DFT results

AM05 run on O4TiV (space group No. 65), (010) surface plane, 9.8 Å film finished: total magnetic moment per atom = 0.2 Bohr magnetons per atom